DFT results

| formula | symmetry | case | functional | calculated energy band gap [eV] |
|---|---|---|---|---|
| (11-20)-oriented trigonal BrCuINa surface | P3m1 | 4.3 Å film | hybrid DFT (HSE06) | 3.75 |
| KAsSeO6 | P312 | (11-20) surface, 7.3 Å film | HSE12s | 4.58 |
| HfO4V | - | (001) slab, about 10 Å thick ({110} on the underlying tetragonal axes), with S for the outermost O | hybrid DFT (HSE06) | 0.00 |
| (110)-oriented monoclinic Cl4IRb5 surface | C2/m | 13.4 Å film | HSE12 | 5.13 |
| (100)-oriented tetragonal Ag2GaSiSr surface | I4mm | 4.4 Å film | DFT (PBEsol) | 0.00 |
| (101)-oriented tetragonal GeSb2Ti5 surface | I4/mcm | 4.6 Å film | DFT (r2SCAN) | 0.00 |
| ZnSnSbBi | R3m | (11-20) surface, 4.5 Å film | hybrid DFT (HSE06) | 0.94 |
| Cd2SnBr6 | C2/m | sheet, 1 layer | HSE06+D3 | 3.59 |